Simulation summary

Cs2MgZnAg2Se4 (space group C222)
functional: N12
average ε_∞: 5.030
mean long-wavelength refractive index: 2.243

IrLiSiTi (space group F-43m)
functional: r2SCAN+D3(BJ)-ATM
average ε_∞: 16.48
mean long-wavelength refractive index: 4.059
linear birefringence (e-ray index minus o-ray index): 0.000

BrClCuLi4N (space group Imm2), ε_biax = -0.5% in the (010) plane
functional: PBEsol
remark: doubtful
average ε_∞: 4.733
mean long-wavelength refractive index: 2.176

Rb2AgIrCl6 (space group I4/m)
functional: r2SCAN
remark: doubtful
average ε_∞: 4.119
mean long-wavelength refractive index: 2.029

MgCdO2 (space group I-42d)
functional: PBEsol
remark: doubtful
average ε_∞: 4.455
mean long-wavelength refractive index: 2.111

Mg4Se5Sn (space group Immm)
functional: PBEsol
remark: doubtful
average ε_∞: 11.28
mean long-wavelength refractive index: 3.358

GeN4SiZn2 (space group I-4)
functional: PBEsol+U
average ε_∞: 5.410
mean long-wavelength refractive index: 2.326
linear birefringence (e-ray index minus o-ray index): -0.001

Mg2Cd2Se3S (space group P1)
functional: r2SCAN
average ε_∞: 5.470
mean long-wavelength refractive index: 2.339

Ba2CaO6W (space group C2/m)
functional: r2SCAN
average ε_∞: 4.176
mean long-wavelength refractive index: 2.043

BrCdS2Sb (space group C2/m)
functional: r2SCAN
average ε_∞: 7.241
mean long-wavelength refractive index: 2.691

Br3CaI3In2Pb (space group P1)
functional: PBEsol
average ε_∞: 5.040
mean long-wavelength refractive index: 2.245

ScGaAu2O6 (space group P2/m)
functional: r2SCAN
average ε_∞: 6.141
mean long-wavelength refractive index: 2.478

CaCdTe4Zn2 (space group P-4m2)
functional: PBEsol
remark: doubtful
average ε_∞: 7.662
mean long-wavelength refractive index: 2.768

8H-SZn
functional: r2SCAN+D4
average ε_∞: 5.419
mean long-wavelength refractive index: 2.328
linear birefringence (e-ray index minus o-ray index): 0.006
experiment: SZn (phase not stated): refractive index = 2.37 (single value); SZn (wurtzite, P63mc): size of the birefringence = 0.02; SZn (zincblende, F-43m): electronic permittivity = 5.07

Ag3Al2GaO6 (space group C2/m)
functional: r2SCAN
average ε_∞: 5.391
mean long-wavelength refractive index: 2.322

BeLiNaS2 (space group Ima2)
functional: r2SCAN+D3(BJ)
average ε_∞: 3.967
mean long-wavelength refractive index: 1.992